First-principles data

When Mg3PN (space group R-3c) is calculated with r²SCAN, the energy separation between the two highest valence bands is 0.12 eV. We ran r²SCAN on intermetallic YRhAl (space group Pnma) and found that its ΔHf is -0.96 eV atom⁻¹.